Ni7GeP2 in I4/mmm, no. 139 | r2SCAN meta-GGA | N_3d(E_F) of Ni in states/(eV·Ni atom): 0.57 | N_4s(E_F) of Ge in states/(eV·Ge atom): 0.049 | N_4p(E_F) of Ge in states/(eV·Ge atom): 0.28 | N_3p(E_F) of P in states/(eV·P atom): 0.33
Y2MgRh5B2 in P4/mbm, no. 127 | r2SCAN meta-GGA | N_4d(E_F) of Y in states/(eV·Y atom): 0.33 | N_4d(E_F) of Rh in states/(eV·Rh atom): 0.36 | N_2p(E_F) of B in states/(eV·B atom): 0.24
PdAu5Zn4 in P4/mmm, no. 123 | r2SCAN meta-GGA | N_4d(E_F) of Pd in states/(eV·Pd atom): 0.39 | N_5d(E_F) of Au in states/(eV·Au atom): 0.064 | N_3d(E_F) of Zn in states/(eV·Zn atom): 0.005
SrPd2Sb in Pnma, no. 62 | r2SCAN meta-GGA | N_4d(E_F) of Sr in states/(eV·Sr atom): 0.22 | N_4d(E_F) of Pd in states/(eV·Pd atom): 0.23 | N_5s(E_F) of Sb in states/(eV·Sb atom): 0.027 | N_5p(E_F) of Sb in states/(eV·Sb atom): 0.47
Ag2Pd2RhO6 in C2/m, no. 12 | r2SCAN meta-GGA | N_4d(E_F) of Ag in states/(eV·Ag atom): 0.056 | N_4d(E_F) of Pd in states/(eV·Pd atom): 0.94 | N_4d(E_F) of Rh in states/(eV·Rh atom): 0.20 | N_2p(E_F) of O in states/(eV·O atom): 0.29
Ir2GeAs in Pmc21, no. 26 | r2SCAN meta-GGA | N_5d(E_F) of Ir in states/(eV·Ir atom): 0.19 | N_4s(E_F) of Ge in states/(eV·Ge atom): 0.020 | N_4p(E_F) of Ge in states/(eV·Ge atom): 0.095 | N_4s(E_F) of As in states/(eV·As atom): 0.027 | N_4p(E_F) of As in states/(eV·As atom): 0.093
CaZrRh2 in P4/mmm, no. 123 | r2SCAN meta-GGA | N_3d(E_F) of Ca in states/(eV·Ca atom): 0.17 | N_4d(E_F) of Zr in states/(eV·Zr atom): 0.28 | N_4d(E_F) of Rh in states/(eV·Rh atom): 0.34
PdAg3 in Pmmn, no. 59 | r2SCAN meta-GGA | N_4d(E_F) of Pd in states/(eV·Pd atom): 0.21 | N_4d(E_F) of Ag in states/(eV·Ag atom): 0.041